DFT results

Task: estimate the r2SCAN meta-GGA result for FeSb2F8 (space group C2/m).
Answer: average volume per atom 14.9 Å³ per atom

Q: What does DFT (PBEsol) give for Rb2Li2SeTe (space group P4mm)?
A: The average volume per atom is 28.6 Å³ per atom.

Task: estimate the DFT (PBEsol) result for AuCuSn2 (space group P-3m1).
Answer: average volume per atom 20.4 Å³ per atom

Q: What does HSE06 hybrid DFT give for BaNiPdP<sub>4</sub> (space group I-4m2)?
A: The average volume per atom is 18.5 Å³ per atom.

Q: What does HSE06 hybrid DFT give for Sn<sub>2</sub>SiSe<sub>3</sub>S (space group Cm)?
A: The average volume per atom is 31.2 Å³ per atom.

Q: What does DFT (PBEsol) give for CoPt<sub>2</sub>Cu<sub>4</sub> (space group Immm)?
A: The average volume per atom is 12.4 Å³ per atom.

Q: What does PET-OMat-S (machine-learned potential) give for La6CoSn2 (space group P-62m)?
A: The average volume per atom is 30.8 Å³ per atom.

Q: What does PET-MAD-S 1.6 (machine-learned potential) give for zinc-blende magnesium selenide?
A: The average volume per atom is 26.4 Å³ per atom.

Task: estimate the DFT (PBEsol) result for Y<sub>2</sub>NiAs<sub>2</sub> (space group P6<sub>3</sub>/mmc).
Answer: average volume per atom 20.0 Å³ per atom

Task: estimate the EAM (force field) result for Ta<sub>7</sub>W (space group P-4m2).
Answer: average volume per atom 18.1 Å³ per atom

Task: estimate the MACE-MPA-0 (machine-learned potential) result for Nb<sub>3</sub>O<sub>2</sub>N (space group P4/mmm).
Answer: average volume per atom 12.9 Å³ per atom

Task: estimate the r2SCAN meta-GGA result for CaAgBi (space group Pnma).
Answer: average volume per atom 26.6 Å³ per atom

Task: estimate the EAM (force field) result for Ti<sub>4</sub>CoAg (space group P4/mmm).
Answer: average volume per atom 16.6 Å³ per atom

Task: estimate the DFT (PBEsol) result for In<sub>4</sub>GaScN<sub>6</sub> (space group Pmm2).
Answer: average volume per atom 14.5 Å³ per atom

Q: What does DFT (PBEsol) give for Au<sub>2</sub>Cu<sub>2</sub>Al<sub>3</sub>InTe<sub>8</sub> (space group C2)?
A: The average volume per atom is 28.9 Å³ per atom.

Task: estimate the r2SCAN meta-GGA result for Sr2CeAu6Ge6 (space group Fmmm).
Answer: average volume per atom 21.0 Å³ per atom